Calculated properties

orthorhombic AgCNS, Te dopant on an Ag site, site fraction 1/8 by GAM (remark: doubtful: it includes the strain energy of another functional's geometry) => substitution energy 1.63 eV
L10 CoNi [P4/mmm], (110) surface, 8.6 Å film by TM => density of states within about 0.2 eV of the Fermi level 1.030 states/eV per atom, spin polarisation near the Fermi level -69.95 %, largest spin moment on one atom 1.990 μB
Pd1 Te4 V1 [Cm, No. 8], atomically thin sheet, 2-layer by r²SCAN+D3(BJ) => density of states within about 0.2 eV of the Fermi level 0.371 states/eV per atom, spin polarisation near the Fermi level -6.90 %, largest spin moment on one atom 1.473 μB
Ge1 O6 Si1 Sn1 [P312, No. 149], (11-20) surface plane, 7.2 Å thin film by DFT (PBEsol) (remark: doubtful: this method may have relaxed the cell to another structure than the given one) => computed smallest direct gap 1.609 eV
Mg1 N1 Sc2 [P6_3/mmc, No. 194] by PET-OMat-S (machine-learned potential) => bulk modulus 74 GPa
C1 Ge2 Mn2 Zr2 [I4/mmm, No. 139], (100) surface plane, 7.6 Å thin film by HSE03 (remark: doubtful: it includes the strain energy of another functional's geometry) => surface energy 1.71 J/m2
chalcopyrite AgInSe2, (110) surface plane, 6.4 Å thin film by DFT (PBEsol) => surface energy 0.33 J/m2
Zr5Ge4 [P63/mcm], Ta substituting for Zr (7-fold site), 1 in 20 by r2SCAN meta-GGA => substitution energy 1.23 eV